Crystal & Space group & Functional & Calculated band gap [eV] \\
\hline
aluminum monotelluride & Fm$\bar{3}$m & DFT (r2SCAN) & 0.00 \\